Task: estimate the GGA-PBEsol result for L12 Cu$_{3}$Pd (remark: doubtful).
Answer: average band velocity magnitude at E$_{F}$ 6.923 10⁵ m/s